{"compound": "tetragonal AgBiO2", "space_group": "P4mm, tetragonal", "system": "at 3 gigapascals", "method": "HSE06", "calculated smallest direct gap [eV]": 1.470}
{"compound": "rhombohedral ScBiO3", "space_group": "R3c, rhombohedral", "method": "TPSS", "calculated smallest direct gap [eV]": 3.254}
{"compound": "Hf3ZrO8", "space_group": "P-4m2", "system": "+1% biaxial strain in the (100) plane", "method": "PBEsol", "calculated smallest direct gap [eV]": 4.308}
{"compound": "GeSiO4", "space_group": "C2", "system": "-4.5% uniaxial strain along [001], other dimensions held", "method": "HSE06@PBE", "calculated smallest direct gap [eV]": 6.229}
{"compound": "orthorhombic Cd4STe2Se", "space_group": "Pmm2, orthorhombic", "method": "HSE06", "calculated smallest direct gap [eV]": 1.035}
{"compound": "orthorhombic InGa3PAs3", "space_group": "Pmm2, orthorhombic", "system": "[010] axis strained uniaxially by -3%", "method": "PBE", "remark": "doubtful: the gap is so narrow that the bands may be crossed or inverted", "calculated smallest direct gap [eV]": 0.095}
{"compound": "trigonal MoWSSe3", "space_group": "P3m1, trigonal", "method": "LDA", "calculated smallest direct gap [eV]": 0.961}
{"compound": "orthorhombic Ca2ZrTiO6", "space_group": "Pmm2, orthorhombic", "method": "rSCAN", "calculated smallest direct gap [eV]": 3.614}